| crystal | space group | system | method | calculated E_gap [eV] |
|---|---|---|---|---|
| FeCdC₂O₆ | R-3 | spin-polarized, FM | HLE16 | 0.00 |